r2SCAN+rVV10 gives the (110) surface of beryllium telluride (F-43m, cubic) an ionization potential of 5.48 eV.